Calculated properties

Task: estimate the ωB97X-D3(BJ) result for gaseous SbH2Et⁺ (doublet, cation of: ethyldihydridoantimony).
Answer: Sb-H distance (center to ligand) 1.677 Å, Sb-C distance (center to ligand) 2.133 Å, C-Sb-H angle 109 degrees and H-Sb-H angle 104 degrees

Q: What does ωB97X-D3(BJ) give for gaseous SbH2Ph (name: dihydrido(phenyl)antimony)?
A: The Sb-H distance (center to ligand) is 1.705 Å, the Sb-C distance (center to ligand) is 2.130 Å, the C-Sb-H angle is 95 degrees and the H-Sb-H angle is 92 degrees.